Computed values

[HSE06@PBE] tetragonal PbHf2SiO8 (I-4m2): theoretical smallest direct gap = 3.950 eV
[DFT-PBEsol] LiTaO3 (Cmcm), -3% biaxial strain in the (100) plane: theoretical smallest direct gap = 3.814 eV [experimental value: unstrained LiTaO3 (R3c): smallest direct gap 4.9 eV (298 K)]
[hybrid DFT (HSE06)] cubic NbAu3Se4 (P-43m): theoretical smallest direct gap = 1.916 eV
[DFT-PBE] rutile germania (P42/mnm): theoretical smallest direct gap = 1.665 eV [experimental value: band gap 4.68 eV (rutile)]